formula	space group	system	functional	remark	isotropic ⁶⁹Ga hyperfine coupling a [MHz]	axial ⁶⁹Ga hyperfine coupling b (A∥ = a + 2b) [MHz]
wurtzite GaN	P6₃mc	Na atom occupying a Ga lattice site, charge 0, spin 1, about Cs symmetry, nucleus: Ga with 4 N at 1.87 to 1.98 Å, 3.96 Å from the atom with the most spin	DD-PBE0 on HSE06 geometries	the isotropic part lacks core polarization	-8.63	0.12